Computed values

1. monoclinic hafnium oxide (P2$_{1}$/c), Ba$_\text{Hf}$-Ta$_\text{Hf}$ pair, spin state with total moment 1 μB for defect charge +2 and 0 μB for defect charge +1: hybrid DFT (HSE06) (remark: such values missed their lab check) effective phonon energy (charge +2, along the +2/+1 configuration coordinate) 25 meV, relaxation energy (charge +1, from the geometry of charge +2) 1.52 eV, Huang Rhys factor (charge +1, from the geometry of charge +2) 46, effective phonon energy (charge +1, along the +2/+1 configuration coordinate) 29 meV, emission width at 0 K (electron capture at charge +2) 0.59 eV
2. MgO (Fm-3m), B on Mg's site next to B on Mg's site, charge +1, spin 1/2, about C2 symmetry, nucleus: O with 6 Mg at 2.08 to 2.20 Å, 2.79 Å from the atom with the most spin, mean of 2 alike: hybrid DFT (HSE06) (remark: this charge is never the stable one) principal ¹⁷O hyperfine value (smallest in size) -1.54 MHz, principal ¹⁷O hyperfine value (middle in size) -1.55 MHz, principal ¹⁷O hyperfine value (largest in size) -2.58 MHz, core-polarization part of the isotropic ¹⁷O hyperfine coupling 0.02 MHz
3. gas-phase dissociative ionization e⁻ + C5Me5H → C5Me5⁺ + H + 2 e⁻, parent molecule: pentamethylcyclopentadiene: CCSD(T)//ωB97X-D3(BJ) thermochemical threshold energy at 0 K 10.36 eV
4. one Ta atom adsorbed on the Rh(111) slab with an applied equibiaxial tensile strain of 3%: RPBE (remark: not checked against measurements) hopping diffusion barrier in the easiest direction 0.376 eV
5. all-amorphous HfO$_{2}$-on-In$_{3}$GaZn$_{2}$O$_{8}$ stack, Ga atom (bonded to 1 H at 1.69 Å and 3 O at 1.79 to 1.85 Å; bonded to the added H; 1.0 Å into the amorphous In3GaZn2O8 from the interface) at an O vacancy with added 2 H (charge +2; 0.4 Å into the amorphous In3GaZn2O8 from the interface) in a stack: HSE06 ΔSCF (remark: atoms' shifts narrowly missed their lab check; one small model of the interface) core-level Ga 2p binding-energy shift (relative to the same atom without the defect) 0.99 eV
6. a 5-atom Nb cluster on TiN(111), with a full layer of O in the places of the next N, lowest form found, unreacted with the surface: r²SCAN+rVV10 (remark: this method missed its lab check; a larger cell may hold a lower, longer shape; an idealized termination) binding energy per atom against isolated adatoms (positive if bound) -0.09 eV, energy per atom relative to the bulk metal 1.90 eV, binding energy per atom against free atoms (positive if bound) 4.86 eV
7. monolayer MoS$_{2}$ with Cl substituting for S at 1.4 per nm², recoil ejection of MoCl from the surface, MoCl incl. shared ligands, outward surface-normal kick, 5 Mo-S, 2 Cl-Mo surface bonds, Mo 1.77 Å below the top atom, 1.40 nm² cell, 0 K: r²SCAN molecular dynamics (remark: not checked against measurements) outward kinetic energy left to the MoCl once it has escaped (estimated after a recoil of 15.32 eV) 0.49 eV
8. InP (indium phosphide), N$_\text{P}$-H$_\text{i}$ pair, charge 0, spin 1/2, about C3v symmetry, nucleus: In with 1 H at 2.32 Å and 3 P at 2.55 Å, with the most spin: r²SCAN on HSE06 geometries (remark: the isotropic part lacks core polarization; in a test radical the isotropic part was over 25% off the all-electron value) isotropic ¹¹⁵In hyperfine coupling a 2120 MHz, axial ¹¹⁵In hyperfine coupling b (A∥ = a + 2b) 135 MHz
9. amorphous indium-gallium oxide (2:1 In:Ga), In atom (bonded to 6 O; 3.39 Å from the defect) at an O vacancy (charge +2; the missing O was bonded to 2 In and 1 Ga; nearest metals Ga at 2.0 Å, In at 2.0 Å, In at 2.5 Å, In at 3.4 Å and In at 3.4 Å): HSE06 on r²SCAN geometries (remark: such values missed their lab check, which had only other elements; a learned potential made the glass) quadrupole coupling C_Q of ¹¹⁵In 92 MHz
10. a-InGaZnO (In:Ga:Zn = 1:2:1), O atom (bonded to 1 In, 1 Ga and 2 Zn; 2.73 Å from the defect) at an O vacancy with one H 3.9 Å away (charge -1; as H on metal; the missing O was bonded to 1 In, 2 Ga and 1 Zn; the metals nearest to the vacant site are Ga at 1.8 Å, In at 2.0 Å, In at 2.2 Å, Zn at 2.5 Å and In at 3.2 Å): DFT (r2SCAN) (remark: such values missed their lab check; a learned potential made the glass; the structure isn't a minimum in HSE06; metals trap two of the electrons, and in HSE06 such forms are almost never as stable as charge +1) quadrupole coupling C_Q of ¹⁷O -2.29 MHz, field-gradient asymmetry η 0.62
11. GaN (gallium nitride), Ru$_\text{Ga}$ defect, charge 0, spin 1/2, about Cs symmetry, nucleus: Ga with 4 N at 1.95 to 1.96 Å, 3.24 Å from the atom with the most spin, mean of 2 alike: DD-PBE0 on HSE06 geometries quadrupole coupling eQVzz/h of ⁶⁹Ga 4.51 MHz, net spin on the atom (in its Voronoi cell) 0.005 electrons
12. N on O's site with added H near the interface of amorphous Al2O3 on amorphous InGa3Zn2O8, 0.2 Å into the amorphous InGa3Zn2O8 from interface 1: hybrid DFT (HSE06) (remark: one site in one model; the passivant doesn't stay bonded at the defect; its depth differs with its charge; this method missed its lab check) isotropic N-14 hyperfine coupling of the atom with the most spin (charge state +3) 34.8 MHz